{"formula": "Ti3W2MoB4", "sg": "Amm2, no. 38", "xc": "DFT-r2SCAN", "remark": "−1.47 eV on another face", "r²SCAN ΔE_ads(H) [eV]": -1.26}